First-principles data

## CaNiCu [Imma]
r2SCAN meta-GGA results
absorption of a small sphere in water (400 to 700 nm): 22 μm²/μm³
absorption of a small sphere in water (700 to 1350 nm): 4.5 μm²/μm³

## AcSc(BO3)2 [R-3]
r2SCAN shifted to the HSE06 gap results
refractive index at long wavelengths: 1.78
electronic permittivity: 3.17
refractive index at 589 nm: 1.80
birefringence at long wavelengths: 0.063
birefringence at 589 nm: 0.066
Abbe number: 58

## La2CoGe2 [C2/m]
r2SCAN meta-GGA results
magnetic moment: 0.0 μB per atom

## BaNiGe2 [R-3m]
r2SCAN meta-GGA results
nearest neighbours (Ni–Ge): 2.46 Å
nearest neighbours (Ba–Ge): 3.31 Å

## AgPtInO4 [Imma]
r2SCAN meta-GGA results
electrons per atom (filled shells, Ag 4d): 9.8
band centre from the valence band top (filled shells, Ag 4d): -1.91 eV
electrons per atom (filled shells, Pt 5d): 7.7
band centre from the valence band top (filled shells, Pt 5d): -3.98 eV
electrons per atom (filled shells, In 5s): 0.6
band centre from the valence band top (filled shells, In 5s): -5.46 eV

## VCr2Mn [Immm]
r2SCAN meta-GGA results
magnetic moment: 0.0 μB per atom

## Sc3PdCu2Al3 [P-62m]
r2SCAN meta-GGA results
resistivity times mean free path along worst axis: 27.7 ×10⁻¹⁶ Ω m²

## Hf2Ta3Ge4 [P21/c]
r2SCAN meta-GGA results
formation energy: -0.6 eV per atom